Simulation summary

r2SCAN+rVV10 with HSE06 band edges gives tetragonal Cu2HgSiTe4 (001) with a hexagonal WN (10-10) overlayer (remark: this method failed a lab check: a barrier's change between two metals on one substrate) an electron barrier height of 0.595 eV and a hole barrier height of 0.0981 eV.

r2SCAN with hybrid band edges gives the amorphous Al2Zn2O5–GaN interface (remark: a learned potential made the glass; this method failed a lab check: barrier for electrons) a conduction band discontinuity (barrier for electrons) of 0.974 eV.

r2SCAN+rVV10 with HSE06 band edges gives ML ZrSe2 contacted by NbC (100) (remark: this method failed a lab check: a barrier's change between two contacts, against spectra) an electron barrier height of 0.222 eV and a hole barrier height of 0.820 eV.

r2SCAN+rVV10 with HSE06 band edges gives P4/mbm V3B2(201) on P42/mnm SnO2(100) (remark: this method failed a lab check: a barrier's change between two metals on one substrate) an electron barrier height of -0.502 eV and a hole barrier height of 3.35 eV.

r2SCAN+rVV10 with HSE06 band edges gives tetragonal SnO2 (100) with a fcc Au (111) overlayer, fit 3 (remark: this method failed a lab check: a barrier's change between two metals on one substrate) an electron barrier height of -0.200 eV and a hole barrier height of 3.05 eV. In experiments on Au on SnO2, the Schottky barrier for electrons is 0.98 eV (298 K, photoresponse).

r2SCAN+rVV10 with HSE06 band edges predicts that Fm-3m Ir(111) on P-3m1 SrMg2N2(0001) (remark: this method failed a lab check: a barrier's change between two metals on one substrate) has an electron barrier height of 2.11 eV and a hole barrier height of 0.838 eV.

r2SCAN with HSE06 band edges gives Nb in contact with BeTe (001) (remark: this method failed a lab check: a barrier's change between two contacts on one III–V crystal; this method failed a lab check: a barrier's change between two nitrides or other such compounds on Si or Ge) an electron barrier height of 1.90 eV and a hole barrier height of 0.505 eV.

r2SCAN+rVV10 with HSE06 band edges predicts that the interface between Zr (0001) and β-YF3-type YF3 (111) has an electron barrier height of 2.92 eV.

r2SCAN with HSE06 band edges predicts that HfSi2 in contact with Ge (111) has an electron barrier height of 0.544 eV and a hole barrier height of 0.108 eV.

r2SCAN+rVV10 with HSE06 band edges predicts that ML ZrSe2 contacted by TaS2 (remark: this method failed a lab check: a barrier's change between two contacts, against spectra) has an electron barrier height of 0.985 eV and a hole barrier height of 0.0572 eV.

r2SCAN with HSE06 band edges gives Au in contact with BeTe (001) (remark: this method failed a lab check: a barrier's change between two contacts on one III–V crystal; this method failed a lab check: a barrier's change between two nitrides or other such compounds on Si or Ge) an electron barrier height of 1.86 eV and a hole barrier height of 0.551 eV.

r2SCAN with HSE06 band edges predicts that Ti on Si(111) has an electron barrier height of 0.274 eV and a hole barrier height of 0.845 eV. Measurements on Ti on Si find a Schottky barrier for electrons of 0.5 eV (n-type) and a Schottky barrier for holes of 0.596 eV ((100) face, p-type, I-V).

r2SCAN+rVV10 with HSE06 band edges predicts that Pm-3m LaZn(100) on Pnma SrGd2O4(001) (remark: this method failed a lab check: a barrier's change between two metals on one substrate; 4f levels left out) has an electron barrier height of 0.972 eV and a hole barrier height of 4.12 eV.

r2SCAN+rVV10 with HSE06 band edges predicts that the interface between Hf (0001) and orthorhombic perovskite-type SrHfO3 (001) has an electron barrier height of 1.05 eV.

r2SCAN+rVV10 with HSE06 band edges gives tetragonal BaTiO3 (100) with a tetragonal Ba2Nb5O9 (001) overlayer (remark: this method failed a lab check: a barrier's change between two metals on one substrate) an electron barrier height of 0.140 eV and a hole barrier height of 3.14 eV.

r2SCAN+rVV10 with HSE06 band edges predicts that ML antimonene contacted by TaN (100) (remark: the sheet didn't stay whole; this method failed a lab check: a barrier's change between two contacts, against spectra) has an electron barrier height of 0.825 eV and a hole barrier height of 0.644 eV.

r2SCAN+rVV10 with HSE06 band edges gives cubic MgS (100) with a cubic Fe (110) overlayer, fit 2 (remark: this method failed a lab check: a barrier's change between two metals on one substrate) an electron barrier height of 0.775 eV and a hole barrier height of 3.06 eV.

r2SCAN+rVV10 with HSE06 band edges predicts that P63/mmc AuSn(0001) on Fm-3m ZrO2(111) (remark: this method failed a lab check: a barrier's change between two metals on one substrate) has an electron barrier height of 0.795 eV and a hole barrier height of 4.20 eV.

r2SCAN+rVV10 with HSE06 band edges gives the interface between W (110) and lithium niobate-type LiNbO3 (11−20) an electron barrier height of 0.883 eV.

r2SCAN+rVV10 with HSE06 band edges predicts that cubic BaSnO3 (110) with a tetragonal TiAl (110) overlayer, fit 2 (remark: this method failed a lab check: a barrier's change between two metals on one substrate) has an electron barrier height of -0.860 eV and a hole barrier height of 3.44 eV.

r2SCAN+rVV10 with HSE06 band edges gives trirutile MgSb2O6 (001) with a face-centered cubic Ag (100) overlayer, fit 2 (remark: this method failed a lab check: a barrier's change between two metals on one substrate) an electron barrier height of 0.916 eV and a hole barrier height of 2.36 eV.

r2SCAN+rVV10 with HSE06 band edges predicts that orthorhombic AlGaN2 (100) [wurtzite (11-20)] with an α-Ta (110) overlayer, fit 2 (remark: this method failed a lab check: a barrier's change between two metals on one substrate) has an electron barrier height of 1.52 eV and a hole barrier height of 2.87 eV.

r2SCAN+rVV10 with HSE06 band edges predicts that P63/mcm Hf5Ge3(10-10) on P-4m2 InGaSb2(100) [zincblende (110)] (remark: this method failed a lab check: a barrier's change between two metals on one substrate) has an electron barrier height of -0.0343 eV and a hole barrier height of 0.147 eV.

r2SCAN+rVV10 with HSE06 band edges gives cubic SrO (100) with a hexagonal Ta2GaC (0001) overlayer (remark: this method failed a lab check: a barrier's change between two metals on one substrate) an electron barrier height of 0.506 eV and a hole barrier height of 4.27 eV.